With SevenNet-0 (machine-learned potential), we obtain for BaSrRu2O6 (space group Imm2) (+1% biaxial strain in the (001) plane) a strain energy Es of 1.694 meV per atom and a direction-averaged in-plane stress σip (positive for tension) of 2.051 GPa.